Task: estimate the r2SCAN+rVV10 result for the (211) face of orthorhombic nitrogen dioxide (NO$_2$) (Pnma).
Answer: γ$_{surf}$ 0.17 J m⁻²

Q: What does r2SCAN meta-GGA give for the cubic LiScSn (331) surface (F$\bar{4}$3m) (remark: perhaps lowered by a distortion)?
A: The γ$_{surf}$ is 0.73 J m⁻².

Task: estimate the r2SCAN meta-GGA result for the cubic Mn$_3$Co$_4$Al (100) surface (Im$\bar{3}$m).
Answer: γ$_{surf}$ 2.26 J m⁻²

Task: estimate the r2SCAN meta-GGA result for the tetragonal LiCo$_2$MoN$_4$ (101) surface (I$\bar{4}$2m).
Answer: γ$_{surf}$ 1.13 J m⁻²

Q: What does r2SCAN meta-GGA give for the (211) surface of BaTcO3 (Pm-3m)?
A: The γ$_{surf}$ is 1.48 J m⁻².

Task: estimate the r2SCAN meta-GGA result for the orthorhombic K$_3$LiGe$_2$Si$_2$ (001) surface (Pnma).
Answer: γ$_{surf}$ 0.26 J m⁻²

Q: What does r2SCAN meta-GGA give for the orthorhombic Li$_3$Mg$_2$Ni$_2$RuO$_8$ (010) surface (Cmm2) (remark: may be polar)?
A: The γ$_{surf}$ is 1.24 J m⁻².

Q: What does r2SCAN meta-GGA give for the hexagonal Fe$_6$Si$_2$B (11$\bar{2}$1) surface (P$\bar{6}$2m)?
A: The γ$_{surf}$ is 2.21 J m⁻².

Q: What does r2SCAN meta-GGA give for the full-Heusler ScCo$_2$Si (331) surface?
A: The γ$_{surf}$ is 2.04 J m⁻².

Task: estimate the r2SCAN meta-GGA result for the tetragonal WFe$_7$C (110) surface (I$\bar{4}$m2).
Answer: γ$_{surf}$ 2.43 J m⁻²

Task: estimate the r2SCAN meta-GGA result for the cubic LuNi$_3$H (221) surface (Pm$\bar{3}$m) (no spin).
Answer: γ$_{surf}$ 1.32 J m⁻²

Task: estimate the r2SCAN meta-GGA result for the orthorhombic La$_2$PtSe (010) surface (Cmcm).
Answer: γ$_{surf}$ 0.48 J m⁻²

Task: estimate the r2SCAN meta-GGA result for the (131) surface of LaTh2Mn3C6 (Amm2).
Answer: γ$_{surf}$ 1.46 J m⁻²

Q: What does r2SCAN+rVV10 give for the trigonal AgCdTeI (11$\bar{2}$2) surface (P3m1)?
A: The γ$_{surf}$ is 0.34 J m⁻².

Task: estimate the r2SCAN meta-GGA result for the ζ-vanadium pentoxide (201) surface (C2/m).
Answer: γ$_{surf}$ 0.17 J m⁻²

Q: What does r2SCAN meta-GGA give for the cubic Er$_4$MgCo (111) surface (F$\bar{4}$3m) (no spin)?
A: The γ$_{surf}$ is 1.07 J m⁻².

Task: estimate the r2SCAN meta-GGA result for the rhombohedral Li$_2$RuNbO$_6$ (10$\bar{1}$0) surface (R3) (remark: may be polar).
Answer: γ$_{surf}$ 1.26 J m⁻²

Q: What does r2SCAN meta-GGA give for the wurtzite beryllium selenide (10$\bar{1}$0) surface (P6$_3$mc)?
A: The γ$_{surf}$ is 0.51 J m⁻².

Task: estimate the r2SCAN meta-GGA result for the (311) surface of MnFe5 (F-43m).
Answer: γ$_{surf}$ 2.09 J m⁻²

Task: estimate the r2SCAN+rVV10 result for the triclinic CdPbAs$_8$ (100) surface (P$\bar{1}$).
Answer: γ$_{surf}$ 0.33 J m⁻²

Q: What does r2SCAN+rVV10 give for the (100) face of orthorhombic manganese disulfide (MnS$_2$) (Pnnm)?
A: The γ$_{surf}$ is 0.56 J m⁻².

Task: estimate the r2SCAN meta-GGA result for the orthorhombic B$_5$O$_3$N$_3$ (011) surface (Ama2) (remark: may be polar).
Answer: γ$_{surf}$ 1.52 J m⁻²

Task: estimate the r2SCAN+rVV10 result for the orthorhombic InGaGe$_2$Te (105) surface (Imma).
Answer: γ$_{surf}$ 0.74 J m⁻²

Task: estimate the r2SCAN meta-GGA result for the orthorhombic Ti$_3$BO (011) surface (Pnma).
Answer: γ$_{surf}$ 2.56 J m⁻²